Simulation summary

Calculations on Ti5Fe4Ru [P4/mmm, tetragonal] with r2SCAN yield an elastic constant (C11) of 429 GPa, an elastic constant (C12) of 98.7 GPa, an elastic constant (C13) of 102 GPa, an elastic constant (C33) of 427 GPa, an elastic constant (C44) of 90.6 GPa and an elastic constant (C66) of 92.2 GPa.

With r2SCAN, we obtain for Ca3MgSi2O8 [P21/c] an elastic constant (C44) of 65.3 GPa, an elastic constant (C55) of 44.1 GPa, an elastic constant (C66) of 76.9 GPa, an elastic constant (C15) of -2.9 GPa, an elastic constant (C25) of 17.7 GPa and an elastic constant (C35) of 10.3 GPa.

Calculations on BaZnGeSe4 [Ama2, orthorhombic] with r²SCAN+rVV10 yield an elastic constant (C44) of 20.7 GPa, an elastic constant (C55) of 13.0 GPa and an elastic constant (C66) of 15.2 GPa.

With r2SCAN, we obtain for Mg3In2Sn3 [Immm, orthorhombic] an elastic constant (C11) of 72.2 GPa, an elastic constant (C12) of 39.7 GPa, an elastic constant (C13) of 33.6 GPa, an elastic constant (C22) of 65.7 GPa, an elastic constant (C23) of 46.1 GPa and an elastic constant (C33) of 55.7 GPa.

Calculations on Mg2AgAu4In [R-3m, rhombohedral] with r2SCAN yield an elastic constant (C11) of 157 GPa, an elastic constant (C12) of 86.1 GPa, an elastic constant (C13) of 71.0 GPa, an elastic constant (C33) of 165 GPa, an elastic constant (C44) of 17.4 GPa and an elastic constant (C14) of -23.2 GPa.

Calculations on BiGaTeO6 [P312] with r2SCAN yield an elastic constant (C11) of 279 GPa, an elastic constant (C12) of 130 GPa, an elastic constant (C13) of 98.5 GPa, an elastic constant (C33) of 186 GPa, an elastic constant (C44) of 74.6 GPa and an elastic constant (C15) of 27.7 GPa.

Calculations on spinel CuCr2Se4 with r2SCAN yield an elastic constant (C11) of 120 GPa, an elastic constant (C12) of 60.5 GPa and an elastic constant (C44) of 32.3 GPa.

With r2SCAN, we obtain for RbBe2(BO3)F2 [R32] an elastic constant (C11) of 225 GPa, an elastic constant (C12) of 62.5 GPa, an elastic constant (C13) of 22.5 GPa, an elastic constant (C33) of 35.0 GPa, an elastic constant (C44) of 21.7 GPa and an elastic constant (C14) of 9.2 GPa.

With r2SCAN, we obtain for TaCo2Zn [Fm-3m, cubic] an elastic constant (C11) of 289 GPa, an elastic constant (C12) of 146 GPa and an elastic constant (C44) of 141 GPa.

Calculations on Ti(TeO3)2 [P21/c, monoclinic] with r2SCAN yield an elastic constant (C44) of 44.6 GPa, an elastic constant (C55) of 29.4 GPa, an elastic constant (C66) of 40.5 GPa, an elastic constant (C15) of 20.5 GPa, an elastic constant (C25) of 22.6 GPa and an elastic constant (C35) of 7.8 GPa.

Calculations on Ca7MgZn2 [I4/mmm, tetragonal] with r2SCAN yield an elastic constant (C11) of 32.1 GPa, an elastic constant (C12) of 24.5 GPa, an elastic constant (C13) of 13.9 GPa, an elastic constant (C33) of 41.4 GPa, an elastic constant (C44) of 11.8 GPa and an elastic constant (C66) of 22.9 GPa.

Calculations on Li2Tl [Cmcm] with r2SCAN yield an elastic constant (C44) of 38.1 GPa, an elastic constant (C55) of 5.7 GPa and an elastic constant (C66) of 32.4 GPa.

Calculations on VMnIr6 [P-6m2] with r2SCAN yield an elastic constant (C11) of 572 GPa, an elastic constant (C12) of 190 GPa, an elastic constant (C13) of 179 GPa, an elastic constant (C33) of 601 GPa and an elastic constant (C44) of 124 GPa.

With r2SCAN, we obtain for Rb2AgRhF6 [Fm-3m, cubic] an elastic constant (C11) of 98.2 GPa, an elastic constant (C12) of 36.5 GPa and an elastic constant (C44) of 12.8 GPa.

Calculations on Ba2Ag(BO3)2 [C2/m, monoclinic] with r2SCAN yield an elastic constant (C46) of -3.2 GPa.

With r2SCAN, we obtain for CuScS2 [P2/m, monoclinic] an elastic constant (C44) of 49.9 GPa, an elastic constant (C55) of 35.5 GPa, an elastic constant (C66) of 31.3 GPa, an elastic constant (C15) of 11.5 GPa, an elastic constant (C25) of 15.2 GPa and an elastic constant (C35) of 1.4 GPa.